formula; symmetry; functional; mean atomic volume [A^3/atom]
MgCdCuO3 (magnesium cadmium copper oxide); Cm; PBEsol; 12.9